Simulation summary

EAM (force field) run on Mo3Au [Fm-3m] (remark: doubtful: the cell and its end members may not have kept one structure) finished: enthalpy of mixing ΔH_mix with respect to pure Im-3m molybdenum and Im-3m gold = 215.0 meV per atom